Bi₂SSe₂, isolated sheet by HSE06+D3(BJ) => ionization potential 6.42 eV
GeSSe, isolated sheet, bilayer, 180° twist, Se on top of Se by r²SCAN+D3(BJ) (remark: doubtful) => ionization potential 6.33 eV
ZrS₂ (zirconium disulfide), isolated sheet, 2L, parallel, top-layer S over bottom-layer Zr by LDA+SOC => ionization potential 6.47 eV
MoS₂ (molybdenum disulfide), isolated sheet, bilayer, one layer rotated by 180°, S directly above Mo by WC => ionization potential 5.47 eV
BiSbSTe₂, isolated sheet, 2L, parallel, top-layer Te over bottom-layer Sb by PBE+D3(BJ) (remark: doubtful) => ionization potential 5.94 eV
MoSe₂ (molybdenum diselenide), isolated sheet, bilayer, one layer rotated by 180°, Se directly above Mo by PBEsol => ionization potential 5.09 eV
WS₂ (tungsten disulfide), isolated sheet, bilayer, 180° twist, S above a hollow site by SCAN => ionization potential 5.53 eV
Sc2SeTe2, sheet, two layers, parallel, Te over Se by HSE03 (remark: doubtful) => ionization potential 5.62 eV
BiSbSe₂Te, isolated sheet, bilayer, 180° twist, Se on top of Se by PBE+D3(BJ) => ionization potential 5.43 eV
Bi₂Se₂Te, isolated sheet, bilayer, one layer rotated by 180°, Se directly above Te by LAK => ionization potential 5.71 eV
PtSSe, isolated sheet, 2L, parallel, top-layer Se over bottom-layer Pt by PBE (remark: doubtful) => ionization potential 6.11 eV
HfSe2, sheet, two layers, turned 180°, Se over a deeper Se by r²SCAN (remark: doubtful) => ionization potential 5.74 eV
Ga2SeS, sheet, two layers, turned 180°, S over a hollow by LDA (remark: doubtful) => ionization potential 5.68 eV
SnSb₂Te₄, isolated sheet, 2L, parallel, top-layer Te over bottom-layer Sb by HSE06@PBE => ionization potential 4.74 eV
SbBiSeTe₂, isolated sheet, bilayer, one layer rotated by 180°, Te directly above Se by PBE+D3 (remark: doubtful) => ionization potential 5.07 eV
WSeTe, isolated sheet, bilayer, one layer rotated by 180°, Te directly above Se by r²SCAN+rVV10 (remark: doubtful) => ionization potential 5.51 eV